Within r²SCAN, Ca6PdPt2 (space group Immm, No. 71) is found to have a reflectance at 450 nm of 45 %, a reflectance at 550 nm of 73 %, a reflectance at 633 nm of 66 % and a reflectance at 650 nm of 66 %.

Within r²SCAN, Zr6RhP2 (space group P-62m) is found to have a formation energy per atom of -0.9 eV atom⁻¹.